Formula	System	Functional	Remark	Reactive adsorption energy from the gas (negative if exothermic) [eV]
ClF$_{3}$ adsorbed on amorphous SiO$_{2}$ functionalized with Si-CH$_{3}$ groups at 4.1 per nm²	coverage 0.69 per nm², reacted: split into FCl (unbound), CH3F (with CH3 from the surface, unbound) and F (on Si), 2 Cl-F bonds opened	r2SCAN+rVV10	not checked against measurements; one small patch, and a learned potential made the glass; other products may be lower	-5.96
BCl3 adsorbed on Ge(100)-(2×1), with one OH and one H on each dimer, and every OH on the same side of the row	coverage 0.78 per nm², reacted: split into BOHCl2 (with OH from the surface, unbound) and Cl (on Ge), 1 B-Cl bond opened	r2SCAN+rVV10	not checked against measurements; other products may be lower	-1.83
hexafluoroacetylacetone (enol) adsorbed on bare bixbyite Y2O3(111)	coverage 0.52 per nm², reacted: split into C5HO2F6 (on Y) and H (on O), 1 O-H bond opened	rev-vdW-DF2//r2SCAN+rVV10	not checked against measurements; other products may be lower	-3.48
H2O adsorbed on bare Ta(110)	coverage 0.81 per nm², reacted: split into OH (on Ta) and H (on Ta), 1 O-H bond opened	r2SCAN+rVV10	this method missed its lab check; other products may be lower	-3.48
acetylacetone (enol) adsorbed on Si(110), with one H on each top Si atom	coverage 0.80 per nm², reacted: C5H9O2 (with H from the surface, on Si), 1 C-H bond opened and 1 C-H bond formed	HSE06-D3//r2SCAN+rVV10	not checked against measurements; other products may be lower	-1.12
adsorbed Si$_{2}$H$_{6}$ on a fluorinated wz-ZnO (10$\bar{1}$0) surface carrying 11.9 F atoms per nm²	coverage 0.75 per nm², reacted: split into SiH3 (on F) and SiH3 (on O), 1 Si-Si bond opened	rev-vdW-DF2//r2SCAN+rVV10	not checked against measurements; electrons probably enter the slab's conduction band, so it's sensitive to the cell and method; the surface is metastable, as it has a lower form; other products may be lower	-1.50
GaMe3 adsorbed on bare NiSi(010), in the setting Pnma, whose b is the shortest axis	coverage 0.89 per nm², reacted: split into GaCH3 (on Ni and Si) and 2 × CH3 (on Si), 2 Ga-C bonds opened	vdW-DF2	not checked against measurements; the thin slab distorts; the surface is metastable, as it has a lower form; other products may be lower	-2.16
SiH2Cl2 adsorbed on hydroxylated β-Ga2O3(010), with 5.8 terminal OH and 5.8 bridging OH per nm²	coverage 0.73 per nm², reacted: split into SiH2Cl (on O) and Cl (on Ga), 1 Si-Cl bond opened	rev-vdW-DF2//r2SCAN+rVV10	not checked against measurements; other products may be lower	-1.42
ZnEt2 adsorbed on Si0.5Ge0.5(100)-(2×1), with one Cl on each dimer atom	coverage 0.82 per nm², reacted: split into ZnC2H5Cl (with Cl from the surface, on Cl) and C2H5 (on Ge), 1 Zn-C bond opened	rev-vdW-DF2//r2SCAN+rVV10	not checked against measurements; one random arrangement of the alloy; other products may be lower	-1.43
HBr adsorbate on a hydroxylated TiO$_{2}$(001) anatase surface with a terminal OH coverage of 4.7 per nm²	coverage 0.78 per nm², reacted: split into Br (unbound) and H (on O), 1 Br-H bond opened	RPBE-D3//r2SCAN+rVV10	not checked against measurements; the real surface's reconstruction is left out; other products may be lower	-0.53
Si(nPr)Cl3 adsorbed on bare RuO2(110)	coverage 0.85 per nm², reacted: split into SiC3H7Cl2 (on O and Ru) and Cl (on Ru), 1 Si-Cl bond opened	r2SCAN+rVV10	this method missed its lab check; the slab's magnetism is unchecked; the slab's magnetism is probably much exaggerated; other products may be lower	-3.23
adsorbed Mo(C$_{6}$H$_{6}$)$_{2}$ on bare Ru(0001)	coverage 0.99 per nm², reacted: split into MoC12H10 (on Ru) and 2 × H (on Ru), 2 Mo-C and 2 C-H bonds opened	r2SCAN+rVV10	this method missed its lab check; other products may be lower	-3.95
F2 adsorbed on 4H-SiC(0001), with one H on each top Si atom	coverage 1.02 per nm², reacted: split into F (on Si) and HF (with H from the surface, unbound), 1 F-F bond opened	rev-vdW-DF2//r2SCAN+rVV10	not checked against measurements; other products may be lower	-6.93
adsorption structure of WCl$_{5}$ on bare, non-hydroxylated m-ZrO$_{2}$($\bar{1}$11)	coverage 0.75 per nm², reacted: split into WCl4 (on O and Zr) and Cl (on Zr), 1 W-Cl bond opened	rev-vdW-DF2//r2SCAN+rVV10	not checked against measurements; other products may be lower	-3.36
O2 adsorbed on bare Ti(0001)	coverage 0.84 per nm², reacted: split into 2 × O (on Ti), 1 O-O bond opened	r2SCAN+rVV10	this method missed its lab check; the slab's magnetism is unchecked; the slab's magnetism is probably much exaggerated	-12.13
HBr on clean β-Mo$_{2}$N(001)	coverage 0.69 per nm², reacted: split into Br (on Mo) and H (on Mo), 1 Br-H bond opened	vdW-DF2	the same calculation in r2SCAN+rVV10 missed its lab check; the surface is metastable, as it has a lower form; other products may be lower	-2.42